Computed values

When Cr migration by the vacancy mechanism in Ta2N (P-31m) (on Ta's site, paired with a vacancy of Ta) is calculated with optB86b-vdW on r²SCAN geometries (remark: the same calculation in r2SCAN missed its lab check), the activation energy of diffusion at a fixed vacancy concentration is 2.62 eV.
We ran HSE06 on r²SCAN geometries on an O atom (bonded to 2 Ga and 1 Zn; 3.93 Å from the defect) at interstitial H (charge -1; as a hydroxyl; nearest metals Ga at 2.5 Å, Zn at 2.6 Å, Ga at 2.7 Å, Zn at 2.8 Å and Ga at 3.0 Å) in non-crystalline Ga-Zn oxide of metal composition Ga:Zn = 5:1 (remark: such values missed their lab check; a learned potential made the glass; metals trap two of the electrons) and found that its quadrupole coupling C_Q of ¹⁷O is 4.13 MHz.
We ran r²SCAN+rVV10 on a polar Pca2_1 Hf₀.₅Zr₀.₅O₂(001) slab between the (110) faces of two molybdenum electrodes shorted together (8 cation monolayers, chemically ordered alloy, epitaxially strained bcc Mo, ideal abrupt monodomain, nonpolar reference cubic fluorite, Al substituted for the electrode metal in the plane next to the film at the top interface, P pointing into the top interface) (remark: not checked against measurements) and found that its shift of the top interface's electron barrier from the unmodified interface's is -0.97 eV.
We ran r²SCAN with a full core hole on an O atom (neighbours In at 2.00 Å (which has 6 O), In at 2.10 Å (6 O), In at 2.10 Å (5 O); 3.4 Å from the defect) at an O vacancy (charge 0; the missing O was bonded to 2 In and 2 Zn; nearest metals Zn at 1.6 Å, In at 1.7 Å, In at 2.4 Å, Zn at 2.4 Å and Zn at 3.7 Å) in amorphous In-Ga-Zn-O (In:Ga:Zn = 2:1:3) (remark: such values missed their lab check; a learned potential made the glass) and found that its shift of the onset of the O K-edge absorption (relative to the same atom without the defect) is -0.38 eV and its shift of the centroid of the O K-edge absorption (relative to the same atom without the defect) is 0.02 eV.
We ran harmonic transition-state theory on RPBE//rev-vdW-DF2 on the reaction Ru(cod)(CO)3* → Ru(cyclo[CCH2CH2CHCHCH2CH2CH])(CO)3* + H* on Ru(0001) (cod: 1,5-cyclooctadiene) (remark: a ligand is bound by another atom than usual; an adsorbate's ring lies on the surface, and has nearly left its metal) and found that its log10 of the backward rate constant in s⁻¹ (300 °C, per site at unit coverages) is 6.0.
We ran r2SCAN on an O atom (bonded to 1 In and 2 Ga; 2.84 Å from the defect) at an O vacancy holding two H (charge +2; as one H on metal and a hydroxyl; the missing O was bonded to 4 In; nearest metals In at 2.1 Å, In at 2.3 Å, In at 2.3 Å, In at 2.6 Å and Ga at 3.5 Å) in amorphous In-Ga-Zn-O (In:Ga:Zn = 3:1:2) (remark: not checked against measurements; a learned potential made the glass; without the cell's charged background, about 0.2 eV higher per unit of positive charge; with the core hole its sign may differ) and found that its initial-state O 1s binding-energy shift (relative to its element's mean in the defect-free film) is -0.03 eV and its initial-state O 1s binding-energy shift (relative to the same atom without the defect) is -0.15 eV.
We ran r²SCAN on HSE06 geometries on a pair made of a tin-on-silicon substitution and an arsenic-on-silicon substitution in α-quartz SiO₂ (P3₂21) (charge 0, spin 1/2, about C1 symmetry, nucleus: Si with 4 O at 1.61 to 1.62 Å, 3.15 Å from the atom with the most spin) (remark: this charge is never the stable one; the isotropic part lacks core polarization) and found that its isotropic ²⁹Si hyperfine coupling a is -20.5 MHz and its axial ²⁹Si hyperfine coupling b (A∥ = a + 2b) is -3.03 MHz.
We ran HSE06 ΔSCF on r²SCAN+rVV10 geometries on a Cl atom (bonded to Si of the surface) of reacted BCl3 (split into BCl2 (on Si) and Cl (on Si)) on bare Si(111), with adatoms and rest atoms (2×2) (surface coverage 0.65 nm⁻²) (remark: its lab check passed, but had no case like this; the real surface's full reconstruction is left out; other products may be lower) and found that its core-level Cl 2p3/2 binding energy (from the vacuum level of the adsorbate-free surface, calibrated to one measured line) is 203.95 eV.
We ran ωB97M-V/SMD//B3LYP-D4 on the aqueous cleavage of the Si-O bond of SiF3-OSi(OH)F2 (a cluster model of SiO2) by water (helped by H3PO4) (3 further explicit waters, etchant at 1 mol/L, associative path) (remark: this method missed its lab check) and found that its electronic energy of the reactant complex relative to the separated reactants is -55.3 kJ/mol, its electronic energy of the first intermediate relative to the separated reactants (adduct) is -65.1 kJ/mol, its electronic energy of the second transition state relative to the separated reactants (H transfer) is -59.2 kJ/mol, its electronic energy of the second intermediate relative to the separated reactants (adduct) is -70.7 kJ/mol, its electronic energy of the third transition state relative to the separated reactants (H transfer) is -29.4 kJ/mol and its electronic energy of the third intermediate relative to the separated reactants (adduct) is -31.1 kJ/mol.
When P21/c HfO₂ with 9.38% of the cations replaced by La and 9.38% by V (fully relaxed, single Hf₂₆La₃V₃O₆₄ SQS) is calculated with r²SCAN+rVV10, the effective coordination number of O is 3.0 and the mean bond length of O is 2.079 Å.
We ran HISS on a bismuth-on-gallium substitution in monoclinic Ga₂O₃ (6-fold O-coordinated Ga site, mean distance 2.00 Å, total magnetic moment 0 μB for q = +2 and 1 μB for q = +1) and found that its mass-weighted displacement ΔQ between the charge states (+2/+1) is 2.13 amu^½ Å and its largest displacement of an atom between the charge states (+2/+1) is 0.16 Å.
We ran PBE0-D3(BJ)//ωB97X-D3(BJ) on gaseous MnCp(CO)(NH3)⁺ (sextet, cation of: ammine(carbonyl)(cyclopentadienyl)manganese) (remark: a ground state's spin is unsure) and found that its electronic energy of the quartet relative to the sextet is 0.25 eV.
When a single layer of NbOI₂-type TiOCl₂ (uniform polarization reversal, lattice kept fixed, s = all-atom arc length along the path) is calculated with r²SCAN+rVV10 (remark: not checked against measurements), the energy relative to the start at s = 0.08 Å is 9.6 meV per 8-atom cell, the energy relative to the start at s = 0.15 Å is 53.1 meV per 8-atom cell, the energy relative to the start at s = 0.23 Å is 109.5 meV per 8-atom cell, the energy relative to the start at s = 0.34 Å is 27.8 meV per 8-atom cell and the energy relative to the start at s = 0.46 Å is -2.0 meV per 8-atom cell.
When restructured clean m-ZrO₂(001) after adsorption of 11.2 HBr molecules per nm² (1.07 nm² supercell) is calculated with r²SCAN+rVV10 (remark: a rebuilt layer, which a real surface needn't reach), the mean Bader charge before the modification (lifted surface Zr bonded to 6 Br of the added atoms) is 2.60 e and the mean Bader charge after the modification (lifted surface Zr bonded to 6 Br of the added atoms) is 2.25 e.
When W solute at the Σ7(321)[1̄11] STGB of fcc Cu (solute on the Cu site 3.5 Å away from the interface plane, boundary area of 0.96 nm² per solute atom) is calculated with r2SCAN (remark: this method missed its lab check), the segregation energy from a substitutional site in bulk Cu (negative if bound) is -0.26 eV.
When a short-circuited Pt(111)/Hf₀.₅Zr₀.₅O₂(111)/Pt(111) capacitor with the film in the ferroelectric Pca2_1 phase (6 cation planes thick, ordered alloy, fcc Pt strained to fit the film, abrupt single-domain model, polarization counted from cubic fluorite, with 1/2 H added for each outermost cation at its top interface, polarized away from the top interface) is calculated with RPBE on r²SCAN+rVV10 geometries (remark: not checked against measurements; an electrode reconstructed in the reference capacitor; includes any change in the interface's reconstruction), the energy change from the stoichiometric interface (relative to H2 at 0 K, uncorrected) is 0.05 eV per H added.
When an O atom (neighbours Ga at 1.86 Å (which has 3 O), In at 2.06 Å (5 O), In at 2.11 Å (5 O); 2.39 Å from the defect) at an O vacancy (charge 0; the missing O was bonded to 2 In and 1 Ga; nearest metals Ga at 1.6 Å, In at 1.9 Å, In at 2.6 Å, Ga at 3.1 Å and In at 3.6 Å) in non-crystalline In-Ga oxide of metal composition In:Ga = 2:1 is calculated with LAK ΔSCF on r²SCAN geometries (remark: not checked against measurements; a learned potential made the glass), the core-level O 1s binding-energy shift (relative to its element's mean in the defect-free film) is -0.29 eV.
We ran r²SCAN-D4//ωB97X-D3(BJ) on the reactant complex of the gas-phase reaction HfCpCl3 + Si(NH2)(OSiH3)3 → Hf(NHSi(OSiH3)3)CpCl2 + HCl (singlet; second reactant: a molecular model of an amino group on oxide; surface modeled: silicon oxynitride) (remark: not checked against measurements) and found that its enthalpy at 298 K relative to the separated reactants is -78.8 kJ/mol.
We ran DD-PBE0 on HSE06 geometries on a titanium-on-aluminum substitution in wurtzite AlN (charge -1, spin 1, about C3v symmetry, nucleus: Al with 4 N at 1.89 to 1.93 Å, 4.73 Å from the atom with the most spin) (remark: the isotropic part lacks core polarization) and found that its isotropic ²⁷Al hyperfine coupling a is -0.79 MHz and its axial ²⁷Al hyperfine coupling b (A∥ = a + 2b) is 0.06 MHz.
When one Hf atom on free-standing monolayer 1T-HfS2 with two S vacancies, one in each face and as close as they can be (at the transition state for passing through) is calculated with r²SCAN+rVV10 (remark: the spin state depends on the k-mesh), the Hirshfeld moment of Hf is 0.42 μB and the net spin moment is 0.0 μB.
We ran HSE06 on phosphorus in an interstitial position in cubic ordered Mg₀.₁₂₅Zn₀.₈₇₅Se (F4̄3m) (atomically ordered alloy) (remark: a lower state may be missing; the guest may have taken a host atom's site; a further charge may be stable; this method missed its lab check) and found that its highest stable charge is 3 e.
We ran optB86b-vdW on r²SCAN geometries on Feᵢ diffusion in tetragonal Ta (P4₂/mnm) (remark: the same calculation in r2SCAN missed its lab check) and found that its energy of the highest saddle above the substitutional guest is 2.69 eV.
We ran CCSD(T)//ωB97X-D3(BJ) on the gas-phase proton-transfer reaction MoCl₂F₂ + HF → MoClF₃ + HCl (remark: the same calculation in ωB97M-V missed its lab check on transition metals' reaction enthalpies) and found that its reaction enthalpy at 298 K is 17.9 kJ/mol.
When an O atom (neighbours Zn at 1.87 Å (which has 4 O), In at 2.03 Å (4 O), In at 2.08 Å (5 O)) in a-InGaZnO₄ at a low density of 5.53 g/cm³ (defect-free, melt-quenched sample 6, broadened by 1 eV, energy scale aligned to the experimental peak of ZnO) is calculated with LAK with a full core hole on r²SCAN geometries (remark: not checked against measurements; a learned potential made the glass), the peak cross-section of the O K-edge absorption (1st of 5 peaks) is 0.94 Mb, the peak cross-section of the O K-edge absorption (2nd of 5 peaks) is 0.74 Mb, the peak cross-section of the O K-edge absorption (3rd of 5 peaks) is 0.76 Mb, the peak cross-section of the O K-edge absorption (4th of 5 peaks) is 0.44 Mb and the peak cross-section of the O K-edge absorption (5th of 5 peaks) is 0.38 Mb.